| Compound | Case | Functional | Remark | Result |
|---|---|---|---|---|
| α-cristobalite SiO2(101) slab bearing 4.9 NH2 per square nanometer of surface | band of the rock of CH3 bonded to C (mixed with the rock of CH2 bonded to C and N; the 3rd highest in wavenumber of 3 such; 2 modes per cell) at the reacting site after the step N-H* + Hf(NEtMe)4 → N-Hf(NEtMe)3* + HNEtMe, 1.6 nm² cell | r2SCAN+rVV10 | not checked against measurements; one of several forms of this termination; the product may have lower forms | IR intensity per cell with the field normal to the surface 5.1 km/mol |
| clean Si(001)-2×1 | band of the scissor of PH2 bonded to Si (one mode per cell) at the reacting site after the step PH3(g) → PH2* + H* (at the two atoms of one dimer (bare Si and bare Ge)), 2.4 nm² cell | DFT-PBEsol | not checked against measurements; the product may have lower forms | IR intensity per cell with the field normal to the surface 1.4 km/mol |
| clean Ir(111) | band of the scissor of CH2 bonded to C and Ir (one mode per cell) at the reacting site after the step ZnEt2 → ZnEt* + Et*, 1.0 nm² cell | r2SCAN+rVV10 | not checked against measurements; noisy force constants; the product may have lower forms | IR intensity per cell with the field normal to the surface 0.1 km/mol |
| amorphous InGaZnO4 with 6.9 OH/nm² | band of the Si-O stretch of OH bonded to Si (mixed with the bend of OH bonded to two Zn; one mode per cell) at the reacting site after the step O-SiH2(NEt2)* + H2O → O-SiH2(OH)* + HNEt2 (earlier: SiH2(NEt2)2 binds at O-H and loses NEt2 as HNEt2), 1.2 nm² cell | rev-vdW-DF2 | not checked against measurements; one small patch, and a learned potential made the glass; the product may have lower forms | IR intensity per cell with the field normal to the surface 9.0 km/mol |
| hydroxylated monoclinic HfO2(-111) with terminal and bridging OH densities of 2.3 and 2.3 nm⁻² respectively | band of the Hf-F stretch of F bonded to Hf and Mo (one mode per cell) at the reacting site after the step O-MoF5* + H2O → O-MoF4(OH)* + HF (earlier: MoF6 binds at O-H and loses F as HF), 1.3 nm² cell | r2SCAN+rVV10 | not checked against measurements; other bonds also changed, which the equation doesn't show; the product may have lower forms; less sure, as it couples to atoms that were held | IR intensity per cell with the field normal to the surface 4.3 km/mol |
| bare (10-10) surface of AlN | band of the antisymmetric Al-N stretch of N bonded to three Al and Hf (mixed with the Hf-N stretch of N bonded to three Al and Hf; the highest in wavenumber of 3 such; one mode per cell) at the reacting site after the step Hf(NMe2)4 → Hf(NMe2)3* + NMe2*, 0.9 nm² cell | rev-vdW-DF2 | not checked against measurements; the product may have lower forms | IR intensity per cell with the field normal to the surface 41 km/mol |
| Ge(100)-(2×1), with one OH and one H on each dimer, and every OH on the same side of the row | band of the Ge-O stretch of OH bonded to Ge (3 modes per cell) at the reacting site before the step O-H* + MoO2Cl2 → O-MoO2Cl* + HCl, 1.3 nm² cell | DFT-PBEsol | not checked against measurements; rough, from few k-points | infrared intensity per cell, sum of the two in-plane polarizations 100 km/mol |
| clean Mo(110) | band of the skeletal bend at O bonded to Al, C and two Mo (mixed with the rock of CH3 bonded to C; one mode per cell) at the reacting site after the step AlMe2(OiPr) → AlMe(OiPr)* + Me*, 1.1 nm² cell | r2SCAN+rVV10 | not checked against measurements; the product may have lower forms | IR intensity per cell with the field normal to the surface 1.8 km/mol |
| bare Rh(111) | band of the wag of NH2 bonded to two Rh (2 modes per cell) at the reacting site after the step N2H4 → NH2* + NH2* (N2H4 dissociates at its N-N bond), 1.0 nm² cell | r2SCAN+rVV10 | not checked against measurements; the product may have lower forms | IR intensity per cell with the field normal to the surface 0.0 km/mol |
| clean Cu(110) | band of the antisymmetric C-H stretch of CH3 bonded to Si (6 modes per cell) at the reacting site after the step SiMe3(NMe2) → SiMe3* + NMe2*, 1.1 nm² cell | DFT-PBEsol | not checked against measurements; the product may have lower forms | IR intensity per cell with the field normal to the surface 13 km/mol |
| hydroxylated m-ZrO2(001) with 7.5 bridging OH/nm² | band of the bend of OH bonded to two Zr (the highest in wavenumber of 4 such; one mode per cell) at the reacting site after the step O-H* + HfCl4 → O-HfCl3* + HCl, 1.1 nm² cell | rev-vdW-DF2 | not checked against measurements; the product may have lower forms | IR intensity per cell with the field normal to the surface 0.3 km/mol |
| β-Si3N4(0001) with 6.0 NH2 and 6.0 NH per nm² | band of the N-H stretch of hydrogen-bonded NH2 bonded to Hf and Si (one mode per cell) at the reacting site before the step N-HfCl3* + N2H4 → N-HfCl2(NHNH2)* + HCl (earlier: HfCl4 binds at N-H and loses Cl as HCl), 1.5 nm² cell | rev-vdW-DF2 | not checked against measurements | IR intensity per cell with the field normal to the surface 29 km/mol |